Computed values

Q: What does PBE give for hexagonal InSn in P63/mmc?
A: The lowest zone-center optical phonon frequency (negative if imaginary) is 65.73 1/cm.

Task: estimate the PET-OMat-S+D3(BJ) (machine-learned potential) result for cubic Ba2ZrTiO6 in Fm-3m (+1.5% uniaxial strain along [110]).
Answer: volume per atom 13.9 Å3/atom